DFT results

| formula | system | method | remark | result |
|---|---|---|---|---|
| clean monoclinic ZrO<sub>2</sub>(-111) surface | surface Zr atom (bonded to 6 O, and to N of the adsorbate; 1.0 Å below the adsorbate-free surface's top heavy atom; one of 3 alike) beside the adsorbed product of the step Hf(NEtMe)4 → Hf(NEtMe)3* + NEtMe*, coverage 0.75 per nm² | PBEsol ΔSCF on r2SCAN+rVV10 geometries | its lab check passed, but had no case like this; the product may have lower forms; less sure for a transition metal in a compound | ΔBE(Zr 3d5/2) vs. the substrate peak -0.10 eV |
| α-cristobalite SiO<sub>2</sub> (101) with silanol number α<sub>OH</sub> = 4.9 nm⁻² (single silanols) | Zr atom (in Cl2HOZr; bonded to O and 2 Cl, and to 2 O of the surface) of the adsorbed product of the step O-ZrCl3* + H2O → O-ZrCl2(OH)* + HCl (earlier: ZrCl4 binds at O-H and loses Cl as HCl), coverage 0.61 per nm² | PBEsol ΔSCF on r2SCAN+rVV10 geometries | not checked against measurements; the product may have lower forms; less sure for a transition metal in a compound | ΔE<sub>B</sub>(Zr 3d5/2) relative to Zr bound to 4 Cl in ZrCl<sub>4</sub>(g) -1.42 eV |
| amorphous InGaZnO4 with 6.9 OH per nm² | Zr atom (bonded to 4 N, and to O of the surface) of intact adsorbed Zr(NMe2)4, coverage 0.86 per nm² | r2SCAN ΔSCF on r2SCAN+rVV10 geometries | not checked against measurements; one small patch, and a learned potential made the glass; the surface is metastable, as it has a lower form; at best metastable, as a reacted form is lower; less sure for a transition metal in a compound | core-level Zr 3d5/2 binding-energy shift (relative to Zr bonded to 4 N in gaseous Zr(NMe2)4) 0.23 eV; initial-state part of the Zr 3d5/2 shift (relative to Zr bonded to 4 N in gaseous Zr(NMe2)4) 1.10 eV; final-state (screening) part of the Zr 3d5/2 shift (relative to Zr bonded to 4 N in gaseous Zr(NMe2)4) -0.87 eV |
| hydroxylated α-Al<sub>2</sub>O<sub>3</sub>(0001) (15.3 bridging OH/nm²) | Zr atom (in Cl3Zr; bonded to 3 Cl, and to 3 O of the surface) of the adsorbed product of the step O-H* + ZrCl4 → O-ZrCl3* + HCl, coverage 0.73 per nm² | PBEsol ΔSCF on r2SCAN+rVV10 geometries | not checked against measurements; the product may have lower forms; less sure for a transition metal in a compound | ΔE<sub>B</sub>(Zr 3d5/2) relative to Zr bound to 4 Cl in ZrCl<sub>4</sub>(g) -3.08 eV |